DFT results

Mo(CO)₆ at the mono-H-terminated Si(110) surface, one H per topmost Si (coverage 0.80 per nm², intact) was studied in r2SCAN+rVV10, where its shortest adsorbate-surface O(ads)···Si(surf) contact (non-bonded) equals 3.54 Å.